Computed values

| formula | space group | system | theory | remark | result |
|---|---|---|---|---|---|
| indium gallium zinc oxide | R3m | Mg_Ga defect, Δμi = 0 for all elements, relative to the elemental phases | rev-vdW-DF2 with HSE06 band edges | not checked against measurements | formation energy with the Fermi level at midgap -0.35 eV; stable charge state q at midgap EF -1 e |
| polar orthorhombic (Pca21) Hf0.5Zr0.5O2 with Si on 6.25% of the cation sites | - | (111) film at 0% biaxial strain, one quasi-random Hf15Zr15Si2O64 cell, uniform polarization reversal with oxygen crossing the cation planes, through Pbcm | PBEsol | the same calculation in r2SCAN+rVV10 missed its lab check; real films switch at far lower fields | intrinsic coercive field from max. dE/dP along the path, forward switching 18.0 MV/cm; theoretical intrinsic coercivity from the steepest slope of the polarization-reversal path, backward 19.7 MV/cm |
| TiSi2(131) surface step CH2NH(ad) → CH2N(ad) + H(ad) (Strukturbericht C54, Si/Ti-terminated, cell edges a < b < c) | - | - | RPBE//rev-vdW-DF2 | - | forward barrier Ea,fwd, referenced to the adsorbed reactant 1.48 eV; transition-state energy relative to the gas-phase reactant 0.00 eV |
| rhodium silicide | Pnma | Rh_i defect | PBEsol + transition-state theory with r2SCAN vibrations | the same calculation in r2SCAN missed its lab check on diffusion in compounds; a lower path may exist | log10 of the defect diffusion coefficient along the a axis in cm²/s at 300 °C -18.3 |